Calculated properties

Within hybrid DFT (HSE06), rhombohedral MgCd4S2Se3 [R3m] is found to have a theoretical band-gap energy of 1.83 eV.
Cs2SeI4 [I4/mmm] (on the lattice of Cs2TeI4) was studied in hybrid DFT (HSE06), where its theoretical band-gap energy equals 2.59 eV.